Calculated properties

HSE06 gives Bi on V's site in tetragonal zircon BiVO4 in I41/amd (remark: further charges may be stable) a charge-state transition level (0/-2) referenced to the VBM of 1.92 eV and a charge-state transition level (0/-2) under the CBM of 1.82 eV.

HSE06 predicts that Hf-site Ti complexed with Hf-site Si in polar orthorhombic hafnia in Pca2_1 (remark: Si_Hf–Ti_Hf(-4) may not be converged) has a charge-state transition level (-3/-4) referenced to the VBM of 5.52 eV and a charge-state transition level (-3/-4) under the CBM of 0.56 eV.

HSE06 predicts that Al on Si's site next to P on Si's site in ZrSiO4 in I41/amd has a charge-state transition level (+1/0) referenced to the VBM of 0.39 eV, a charge-state transition level (+1/0) under the CBM of 6.06 eV, a charge-state transition level (0/-2) referenced to the VBM of 5.82 eV and a charge-state transition level (0/-2) under the CBM of 0.63 eV.

HSE06 gives C on P's site in Cd2Sn2AsP3 in C2 (site 2b at 0 0.75 0.5) a charge-state transition level (0/-1) referenced to the VBM of 0.02 eV and a charge-state transition level (0/-1) under the CBM of 0.94 eV.

HSE06 gives Ti-site Ta in zinc hexafluorotitanate in R-3 (remark: further charges may be stable) a charge-state transition level (+1/0) referenced to the VBM of 5.67 eV and a charge-state transition level (+1/0) under the CBM of 0.87 eV.

HSE06 gives Si-site P complexed with O-site F in hafnium silicate in I4_1/amd a charge-state transition level (+2/0) referenced to the VBM of 3.83 eV, a charge-state transition level (+2/0) under the CBM of 3.41 eV, a charge-state transition level (0/-4) referenced to the VBM of 6.25 eV and a charge-state transition level (0/-4) under the CBM of 0.99 eV.

HSE06 gives Si-site Al in Na2SiO2(OH)2·4H2O in P-1 (remark: further charges may be stable) a charge-state transition level (+1/0) referenced to the VBM of 1.23 eV, a charge-state transition level (+1/0) under the CBM of 5.18 eV, a charge-state transition level (0/-1) referenced to the VBM of 1.39 eV and a charge-state transition level (0/-1) under the CBM of 5.02 eV.

HSE06 predicts that N-site P in lithium azide in C2/m (crystallographic site 2d, (x, y, z) = (0, 0.5, 0.5)) has a charge-state transition level (+1/0) referenced to the VBM of 0.63 eV, a charge-state transition level (+1/0) under the CBM of 4.39 eV, a charge-state transition level (0/-1) referenced to the VBM of 2.83 eV, a charge-state transition level (0/-1) under the CBM of 2.19 eV, a charge-state transition level (-1/-2) referenced to the VBM of 4.40 eV and a charge-state transition level (-1/-2) under the CBM of 0.62 eV.

HSE06 predicts that Li on Mg's site in MgHg2S3 in Imm2 has a charge-state transition level (+1/-1) referenced to the VBM of 0.50 eV and a charge-state transition level (+1/-1) under the CBM of 1.04 eV.

HSE06 gives B on Si's site in BeAl2SiN4 in I-42m a charge-state transition level (+2/0) referenced to the VBM of 0.89 eV, a charge-state transition level (+2/0) under the CBM of 3.80 eV, a charge-state transition level (0/-1) referenced to the VBM of 1.56 eV and a charge-state transition level (0/-1) under the CBM of 3.13 eV.

r²SCAN+rVV10 with HSE06 band edges predicts that Se-site I in GaCsSe3 in P2_1/c (4e site (0.5, 0.67, 0.69)) (remark: further charges may be stable) has a charge-state transition level (+1/-1) referenced to the VBM of 1.23 eV and a charge-state transition level (+1/-1) under the CBM of 1.50 eV.

r²SCAN with HSE06 band edges predicts that Sb-site Sn in Cu3La3Sb4 in I-43d has a charge-state transition level (0/-1) referenced to the VBM of 0.02 eV and a charge-state transition level (0/-1) under the CBM of 0.51 eV.